Calculated properties

Ta2VC3 (space group No. 123); PBEsol; elastic stiffness constant C33: 710.7 GPa; elastic stiffness constant C44: 178.6 GPa; ν (Hill average): 0.225; longitudinal sound velocity vl (polycrystalline): 7.233 km/s; isotropic aggregate VS: 4.311 km/s; θD from the mean sound velocity: 652.0 K
Ti2MoZn3 (space group No. 123); PBEsol (remark: without LO-TO splitting); highest Γ-point phonon frequency: 263 cm^-1
Cd4Hg2STe5 (space group No. 156); HSE06; cell volume per atom: 33.7 Å^3/atom
Cd2Mg3ZnS6 (space group No. 8); PBEsol; isotropic aggregate VS: 2.375 km/s; θD from the mean sound velocity: 281.2 K
KLiHgS2 (space group No. 119); LDA; cell volume per atom: 21.2 Å^3/atom
Ir2InGa (space group No. 123); optPBE-vdW; E_f: -0.20 eV per atom
Hf2TaVC4 (space group No. 65), in the unit cell of Hf2TaNbC4; HSE12s+SOC (remark: doubtful: the cells may be in different spin or electronic states, so their differences needn't come from the stated change); DOS within ~0.2 eV of EF: 0.202 states/eV per atom
WMoRhRu (space group No. 47); MACE-MPA-0 (machine-learned potential); bulk modulus: 300 GPa
Nb8Ag (space group I4/mmm); GFN1-xTB (tight binding); cell volume per atom: 18.1 Å^3/atom
KCoO2 (space group P4/nmm), -1% biaxial strain in the (001) plane; PET-OMat-S (machine-learned potential) (remark: not the ground state; without LO-TO splitting); highest Γ-point phonon frequency: 741 cm^-1
SrMgAg2Si2 (space group No. 12); TM; DOS within ~0.4 eV of EF: 0.404 states/eV per atom
TaNb3AsBi3 (space group Pmm2), -1.2% uniaxial strain along [010]; PBEsol (remark: without LO-TO splitting); highest Γ-point phonon frequency: 238 cm^-1
BaIr2Pd (space group No. 160); PBEsol; cell volume per atom: 22.7 Å^3/atom
ScCuTe2 (space group No. 113); r2SCAN; conduction-band effective mass: 0.46 m0
Ni3Si (space group No. 194); r2SCAN; mass density: 8.134 g/cm^3; mean nearest-neighbour (NN) spacing: 2.428 Å; cell parameter a: 4.936 Å; lattice parameter c: 3.950 Å; average of the 12 shortest interatomic distances from the Si site: 2.448 Å; vs measured: Ni3Si (Pm-3m): density = 7.91 g/cm³ (X-ray)
WIr2Ga (space group No. 123); PBEsol; ρ(300 K): 10.5 micro-ohm cm